Task: estimate the r²SCAN+rVV10 result for Ni4AgPdSn8 (space group C2/m) (-3% (001) biaxial strain, out-of-plane dimension fixed).
Answer: mean density of states in a window of roughly ±0.4 eV centred on E_F 0.294 states/eV per atom, strain energy 29.16 meV per atom and avg. in-plane stress (+ = tension) -8.779 GPa